Computed values

When a freestanding HfO2 membrane with (101) faces and 8 cation layers, derived from the centrosymmetric Pbcn polymorph (reference cell for hkl: 4.9 × 5.7 × 5.2 Å, adsorbate loading per face: 2 H2O per 41 Å²) is calculated with one-shot HSE06 on r2SCAN+rVV10 orbitals and geometries (remark: this method missed its lab check; sensitive to the arrangement of H; the k-mesh can miss a band edge), the ionisation energy (from the bulk band edge, mean of both faces) is 7.85 eV.
We ran r2SCAN+rVV10 on a freestanding Hf0.5Zr0.5O2 membrane with (111) faces and 5 cation layers, derived from the centrosymmetric Pbcn polymorph (indexed with a = 4.9 Å, b = 5.7 Å, c = 5.2 Å, Hf and Zr on alternating planes, each surface with 2 NH in place of O per 48 Å²) (remark: the same calculation in HSE06 missed its lab check; it may have no barrier to the lower form; sensitive to the arrangement of H; only metastable; the k-mesh can miss a band edge) and found that its ionisation energy (from the bulk band edge, face with the higher vacuum level) is 7.13 eV and its ionisation energy (from the bulk band edge, face with the lower vacuum level) is 7.00 eV.
We ran one-shot HSE06 on r2SCAN+rVV10 orbitals and geometries on a free-standing rutile (P42/mnm) GeO2(110) slab with 6 cation layers (2×1 cell, bare, doped with 2 N for O and 1 O vacancy per 36 Å² cell, dopants in the middle layers) (remark: not checked against measurements; the k-mesh can miss a band edge) and found that its ionisation energy (mean of both faces) is 8.82 eV, its electron affinity (mean of both faces) is 5.88 eV and its computed band gap (counting any surface states) is 2.94 eV.